Within r2SCAN+rVV10 with HSE06 band edges, cubic InP(110)/cubic GaAs(110) (remark: this method missed its lab check) is found to have an Ec(InP) - Ec(GaAs) of -0.31 eV. In experiments on the interface of InP with GaAs, the conduction band offset is 0.43 eV (in size).
Within r2SCAN+rVV10, Fd-3m Si(100) on P212121 As2O5(100) is found to have a W_sep of 3.37 J/m², a smallest cross-interface atomic separation of 1.56 Å and an interface dipole (ID) of -1.30 eV.
Within HSE06 + SOC, the InxGa1−xP (x = 0.1875)/AlAs1−xPx (x = 0.4375) heterojunction on GaAs(001) is found to have an Ec(AlAs0.5625P0.4375) - Ec(In0.1875Ga0.8125P) of -0.285 eV, an Ev(In0.1875Ga0.8125P) - Ev(AlAs0.5625P0.4375) of 0.350 eV, a computed energy gap of In0.1875Ga0.8125P of 1.849 eV and a computed energy gap of AlAs0.5625P0.4375 of 1.914 eV.
orthorhombic Sr2SnS4(100) deposited on rhombohedral Sb2Te2Se(0001) was studied in r2SCAN+rVV10, where its W_sep equals 0.27 J/m², its smallest cross-interface atomic separation equals 3.26 Å and its interface dipole (ID) equals -0.23 eV.
rhombohedral NiS(11-20) deposited on orthorhombic Zr2Se(100) was studied in r2SCAN+rVV10, where its W_sep equals 2.15 J/m², its smallest cross-interface atomic separation equals 2.41 Å and its contact potential Vc equals 1.71 eV.
LaRu2 deposited on CdZnTe2(001) was studied in r2SCAN with HSE06 band edges (remark: this method failed its lab check), where its Schottky barrier height for electrons equals 0.04 eV and its Schottky barrier height for holes equals 1.44 eV.
Within a dielectric-dependent hybrid + SOC, the LaAlxLu1−xO3 (x = 0.25)/La0.5Bi0.5Ga0.5Y0.5O3 heterojunction on PbZr0.5Sn0.5O3(001) is found to have an Ev(LaAl0.25Lu0.75O3) - Ev(La0.5Bi0.5Ga0.5Y0.5O3) of -0.222 eV, a computed energy gap of LaAl0.25Lu0.75O3 of 6.353 eV and a computed energy gap of La0.5Bi0.5Ga0.5Y0.5O3 of 3.918 eV.
Within HSE06 + SOC, the ZnS0.0625Se0.875Te0.0625/ZnSe heterojunction on MgS(001) is found to have an Ec(ZnSe) - Ec(ZnS0.0625Se0.875Te0.0625) of -0.006 eV, an Ev(ZnS0.0625Se0.875Te0.0625) - Ev(ZnSe) of 0.121 eV, a computed energy gap of ZnS0.0625Se0.875Te0.0625 of 2.209 eV and a computed energy gap of ZnSe of 2.323 eV.